rutile hafnium oxide by PET-MAD-S 1.6 (machine-learned potential) → structural energy difference relative to the P21/c form 41.69 meV per atom